Task: estimate the r²SCAN+rVV10 result for the reaction Hf(C2H5)2* + F* + Zn(C2H5)2(g) → Hf(C2H5)3* + ZnF(C2H5)(g) at a top Hf atom (originally bonded to 5 F and 1 O) on non-crystalline HfO2 with 6.7 F atoms per square nanometre (1.19 nm² cell) (remark: not checked against measurements; a state may be metastable; one patch of a glass that a learned potential made; the surface is metastable, as it has a lower form).
Answer: reaction energy of the ligand's uptake 1.56 eV

Q: What does r²SCAN+rVV10 give for the reaction Mo(CO)5* + CO(g) → Mo(CO)6* at the added Mo atom (originally bonded to 4 Mo) on Mo(110) with an adatom (1.75 nm² cell) (remark: not checked against measurements; a ligand lies nearer to the terrace than to the adatom; a state may be metastable)?
A: The reaction energy of the ligand's uptake is -0.05 eV.

Q: What does r²SCAN+rVV10 give for the reaction Ni(NMe3)* + NMe3(g) → Ni(NMe3)2* at a top Ni atom (originally bonded to 5 Cl) on (10-14) NiCl2 surface (1.44 nm² cell) (remark: not checked against measurements)?
A: The reaction energy of the ligand's uptake is 0.16 eV.

Q: What does ωB97M-V//r²SCAN+rVV10 give for the reaction Hf(SCH3)2* + F* + CH3SH(g) → Hf(SCH3)3* + HF(g) at a top Hf atom (originally bonded to 6 F) on (100) HfF4 surface (1.52 nm² cell) (remark: not checked against measurements; a state may be metastable)?
A: The reaction energy of the ligand's uptake is 0.81 eV.

Q: What does ωB97M-V//r²SCAN+rVV10 give for the reaction La* + F* + HI(g) → LaI* + HF(g) at a top La atom (originally bonded to 9 F) on LaF3(0001) (1.33 nm² cell) (remark: not checked against measurements)?
A: The reaction energy of the ligand's uptake is -0.23 eV.

Q: What does ωB97M-V//r²SCAN+rVV10 give for the reaction Zr(hfac)3* + F* + Hhfac(g) → Zr(hfac)4* + HF(g) at a top Zr atom (originally bonded to 6 F) on β-ZrF4(100) slab (1.54 nm² cell) (remark: not checked against measurements; a state may be metastable; crowded by its periodic images)?
A: The reaction energy of the ligand's uptake is 1.21 eV.

Q: What does ωB97M-V//r²SCAN+rVV10 give for the reaction Zr* + NH3(g) → Zr(NH3)* at a top Zr atom (originally bonded to already come out onto the surface, 6.4 Å from its site, and has 6 F) on m-ZrO2(-111) fluorinated to 18.0 F per nm² (in a rebuilt form of the surface, 1.33 nm² cell) (remark: not checked against measurements; includes a rearrangement of the surface; the surface has many rebuilt forms, and lower ones may exist; the surface is metastable, as it has a lower form)?
A: The reaction energy of the ligand's uptake is -1.44 eV.

Task: estimate the HSE06-D3(BJ)//r²SCAN+rVV10 result for the reaction Al* + F* + Si(CH3)3(OCH3)(g) → Al(OCH3)* + SiF(CH3)3(g) at a top Al atom (originally bonded to 2 O and 2 F) on amorphous Al2O3 with 7.2 F per nm² (1.11 nm² cell) (remark: not checked against measurements; one patch of a glass that a learned potential made; the surface is metastable, as it has a lower form).
Answer: reaction energy of the ligand's uptake -0.49 eV

Task: estimate the r²SCAN+rVV10 result for the reaction InBr* + F* + HBr(g) → InBr2* + HF(g) at a top In atom (originally bonded to 6 F) on (01-12) InF3 surface (1.17 nm² cell) (remark: not checked against measurements; a state may be metastable).
Answer: reaction energy of the ligand's uptake -0.06 eV

Task: estimate the rev-vdW-DF2//r²SCAN+rVV10 result for the reaction Zn* + F* + HNMe2(g) → Zn(NMe2)* + HF(g) at a top Zn atom (originally bonded to 5 F) on ZnF2(110) (1.65 nm² cell) (remark: not checked against measurements).
Answer: reaction energy of the ligand's uptake 0.90 eV

Q: What does r²SCAN+rVV10 give for the reaction Zr(C2H5)3* + F* + Zn(C2H5)2(g) → Zr(C2H5)4* + ZnF(C2H5)(g) at a top Zr atom (originally bonded to already come out onto the surface, 6.4 Å from its site, and has 6 F) on fluorinated monoclinic ZrO2(-111), with 18.0 F per nm² (in a rebuilt form of the surface, 1.33 nm² cell) (remark: not checked against measurements; includes a rearrangement of the surface; the surface has many rebuilt forms, and lower ones may exist; the surface is metastable, as it has a lower form)?
A: The reaction energy of the ligand's uptake is 1.62 eV.

Task: estimate the HSE06-D3(BJ)//r²SCAN+rVV10 result for the reaction Zn* + PMe3(g) → Zn(PMe3)* at a top Zn atom (originally bonded to 4 Cl) on δ-ZnCl2(100) (1.82 nm² cell) (remark: not checked against measurements).
Answer: reaction energy of the ligand's uptake -1.15 eV